Calculated properties

* IrAl3 [P63/mmc], Ta substituting for Ir, 25% Ta: r²SCAN electronic DOS in a window of about ±0.4 eV centered on the Fermi energy 0.248 states/eV per atom
* Li3Ti4O8 [C2/m, monoclinic], Hf on the Ti site (site 1 of 3), x_Hf = 25%: r²SCAN electronic DOS in a window of about ±0.4 eV centered on the Fermi energy 0.263 states/eV per atom
* HfPdCuGa [F-43m, cubic], Mo on the Hf site, sublattice concentration 1/8: r2SCAN+SOC electronic DOS in a window of about ±0.4 eV centered on the Fermi energy 0.308 states/eV per atom
* TaSn2 [I4/mcm, tetragonal], Ga on the Sn site, sublattice concentration 1/16: HSE12 electronic DOS in a window of about ±0.4 eV centered on the Fermi energy 0.358 states/eV per atom
* LaPd2Hg2 [Fmmm, orthorhombic]: DFT-LDA electronic DOS in a window of about ±0.4 eV centered on the Fermi energy 0.549 states/eV per atom
* TaW3S2Se6 [Pm], I substituting for Se (site 5 of 6), 1 in 12: optB88-vdW electronic DOS in a window of about ±0.4 eV centered on the Fermi energy 0.320 states/eV per atom
* Hf2AlGe4 [P-4m2, tetragonal]: r2SCAN+SOC electronic DOS in a window of about ±0.4 eV centered on the Fermi energy 0.253 states/eV per atom
* PdAu2Ag5 [Pbam, orthorhombic]: r²SCAN electronic DOS in a window of about ±0.4 eV centered on the Fermi energy 0.277 states/eV per atom
* Ti3Cu [P4/mmm, tetragonal]: r²SCAN electronic DOS in a window of about ±0.4 eV centered on the Fermi energy 0.964 states/eV per atom
* La2Ni2Ga [C2/c, monoclinic], Zn on the Ga site, sublattice concentration 1/6: BEEF-vdW electronic DOS in a window of about ±0.4 eV centered on the Fermi energy 0.775 states/eV per atom
* YZnIn2 [P4/mmm, tetragonal], La on the Y site, sublattice concentration 1/8: DFT-LDA electronic DOS in a window of about ±0.4 eV centered on the Fermi energy 0.402 states/eV per atom
* Mg4Ta3MnN8 [R-3m], neutral Mn-on-Ta antisite, 32-atom cell: BEEF-vdW electronic DOS in a window of about ±0.4 eV centered on the Fermi energy 0.327 states/eV per atom, spin polarization near EF 25.07 %, net spin magnetic moment per cell 11.08 μ_B, largest atomic spin magnetic moment 3.697 μ_B